Simulation summary

1. MgNb2S4 in Pnnm, (100) surface, 14.3 Å film: PBEsol work function 4.6 eV